Q: What does HSE06 give for CuNiCo2(11-20) surface in No. 156 (thickness t = 3.7 Å)?
A: The density of electronic states g(E) within roughly 0.2 eV on either side of the Fermi level is 0.157 states/eV per atom and the maximum site-projected spin moment is 2.251 μ_B.

Task: estimate the MACE-MPA-0 (machine-learned potential) result for Ge substituting for Sn in alpha-SnO in P4/nmm (1 in 16) (remark: doubtful: it includes the strain energy of another functional's geometry).
Answer: energy of substitution 0.59 eV

Q: What does LDA give for a neutral In vacancy in InLa7 in No. 225 (La-rich case, periodic cell with 32 atoms) (remark: doubtful: it includes the strain energy of another functional's geometry)?
A: The defect formation enthalpy ΔH_f is 0.99 eV.

Task: estimate the HSE06 result for ZnNiLa2O6(11-20) surface in No. 148 (thickness t = 11.0 Å).
Answer: theoretical E_gap 1.83 eV

Task: estimate the HSE06 result for Ga2AuMgBa(100) surface in No. 44 (thickness t = 4.5 Å).
Answer: density of electronic states g(E) within roughly 0.2 eV on either side of the Fermi level 0.381 states/eV per atom

Q: What does PET-OMat-S (machine-learned potential) give for In3Ag2 in No. 127?
A: The frequency of the lowest Γ-point optical mode (negative values denote imaginary frequencies) is 20.32 cm⁻¹.

Task: estimate the r2SCAN result for Au4Nb in No. 139.
Answer: lattice parameter a 2.920 Å, c-axis lattice parameter 20.54 Å, density ρ 16.70 g cm⁻³, mean nearest-neighbour distance 2.888 Å and shortest interatomic contact 2.867 Å

Task: estimate the r2SCAN result for LaCuPdSb2 in Cmme.
Answer: density of electronic states g(E) within roughly 0.4 eV on either side of the Fermi level 0.395 states/eV per atom

Task: estimate the r2SCAN result for a substitutional Ni impurity at the Bi site in tetragonal zircon VBiO4 (1 out of 8).
Answer: total magnetic moment per cell 3 μ_B and maximum site-projected spin moment 1.934 μ_B

Q: What does PBEsol give for a substitutional Se impurity at the Sb site (site 3 of 3) in AlGa4Sb5 in No. 22 (1 out of 15)?
A: The density of electronic states g(E) within roughly 0.4 eV on either side of the Fermi level is 0.385 states/eV per atom.

Q: What does r2SCAN+D3(BJ) give for a neutral Se interstitial in Hf3ZrSe6Te2 in P2/m (24-atom cell)?
A: The displacement d_max of the most displaced host atom is 1.304 Å.

Task: estimate the r2SCAN+rVV10 result for a neutral Ti interstitial in HfTi4S10 in P-3m1 (60-atom cell, from the pure elements).
Answer: defect formation enthalpy ΔH_f -2.50 eV

Q: What does PET-OMat-S+D3(BJ) (machine-learned potential) give for Cs4Na2Li2TeSe3 in Fmm2?
A: The incompressibility is 20 GPa.

Q: What does TASK give for Zr substituting for Ta (site 2 of 2) in HfTa2NbC4 in Pmm2 (1 in 8)?
A: The density of electronic states g(E) within roughly 0.4 eV on either side of the Fermi level is 0.284 states/eV per atom.

Q: What does optB88-vdW give for matlockite-type YOCl(100) surface (thickness t = 3.9 Å)?
A: The theoretical min. direct gap is 5.204 eV.

Task: estimate the MS-PBEl result for a neutral Al-on-As antisite (next to 3 Al and 1 Ga) in Ga3Al2P2As3 in Cm (30-atom cell).
Answer: total magnetic moment per cell 2 μ_B and maximum site-projected spin moment 0.159 μ_B

Task: estimate the HSE06 result for a neutral K vacancy in KRb3H4 in No. 221 (32-atom host supercell).
Answer: theoretical width of the largest electronic gap close to E_F 3.827 eV, theoretical highest occupied to lowest unoccupied eigenvalue gap 0.000 eV and maximum site-projected spin moment 0.094 μ_B

Task: estimate the r2SCAN+D4 result for a neutral H self-interstitial in hexagonal LaH3O3 (28-atom host supercell).
Answer: theoretical width of the largest electronic gap close to E_F 3.314 eV and theoretical highest occupied to lowest unoccupied eigenvalue gap 0.533 eV

Q: What does r2SCAN+D4 give for Na2FrP in No. 59?
A: The hole effective mass (harmonic mean over directions) is 1.220 m0.

Task: estimate the HSE06 result for the (100) surface of Cr8N in P42/mnm (16.5 Å film).
Answer: density of electronic states g(E) within roughly 0.2 eV on either side of the Fermi level 0.532 states/eV per atom

Q: What does HSE06 give for a substitutional Al impurity at the In site in monoclinic NbInO4 (dopant: Al, 12.5%)?
A: The lattice parameter a is 4.796 Å, the lattice constant b is 5.753 Å, the c-axis lattice parameter is 5.110 Å, the mean dopant-site bond length (CN = 6) is 1.973 Å and the per-atom volume change ΔV/V_0 is -2.190 %.

Q: What does PBEsol give for neutral Ni on the Al site (site 1 of 5) in Al5Ag4Ni in No. 6 (relative to the pure elements, supercell of 40 atoms)?
A: The defect formation enthalpy ΔH_f is -0.38 eV.

Task: estimate the PET-OMat-S (machine-learned potential) result for NiRhGe in No. 216.
Answer: Voigt–Reuss–Hill shear modulus 50.44 GPa, VRH Young's modulus 137.2 GPa, C11 255.0 GPa, C12 118.4 GPa, C44 41.12 GPa and Poisson's ratio ν_H in the Hill approximation 0.360

Q: What does HSE06 give for the (100) surface of Pt5Cu2Ga in Pbam (10.7 Å film) (remark: doubtful: it includes the strain energy of another functional's geometry)?
A: The specific surface energy is 1.91 J/m^2.

Task: estimate the r2SCAN result for a neutral O self-interstitial in WLuSr2O6 in No. 12 (30-atom host supercell).
Answer: density of electronic states g(E) within roughly 0.4 eV on either side of the Fermi level 0.205 states/eV per atom

Task: estimate the r2SCAN result for V8Ti3ZrN4 in No. 107.
Answer: density ρ 6.007 g cm⁻³, mean nearest-neighbour distance 2.141 Å, lattice parameter a 4.358 Å, c-axis lattice parameter 20.33 Å, mean separation ⟨d⟩ between titanium and its 5 closest neighbors 2.162 Å and mean separation ⟨d⟩ between zirconium and its 5 closest neighbors 2.180 Å

Task: estimate the r2SCAN+D3(BJ)-ATM result for a substitutional N impurity at the S site (site 1 of 5) in PtSn3S5Se3 in No. 6 (1 out of 10).
Answer: energy of substitution 3.01 eV

Q: What does LDA give for a slab cut parallel to the (010) plane of Ga2IrO6 (approximately 10 Å thick, indexed in the ordered unit cell, with Se on the outermost O sites)?
A: The density of electronic states g(E) within roughly 0.2 eV on either side of the Fermi level is 0.526 states/eV per atom and the maximum site-projected spin moment is 0.002 μ_B.

Q: What does MACE-MPA-0 (machine-learned potential) give for neutral Hf on the Rh site in Al3NiRh2Zr2Hf in No. 8 (relative to the pure elements, supercell of 27 atoms)?
A: The defect formation enthalpy ΔH_f is 3.37 eV.

Task: estimate the vdW-DF result for a substitutional Ir impurity at the vanadium site in VScO4 in No. 15 (1 out of 4).
Answer: total magnetic moment per cell 2 μ_B and maximum site-projected spin moment 1.005 μ_B

Task: estimate the optB88-vdW+U result for Gd substituting for Ru in B2 RuAl in Pm-3m (12.5% Gd).
Answer: density of electronic states g(E) within roughly 0.4 eV on either side of the Fermi level 0.500 states/eV per atom, DOS spin polarization near E_F 2.24 %, total magnetic moment per cell 7.268 μ_B and maximum site-projected spin moment 6.935 μ_B

Task: estimate the r2SCAN+SOC result for the (001) surface of TiGaAl in I41/amd (6.0 Å film).
Answer: theoretical E_gap 0.00 eV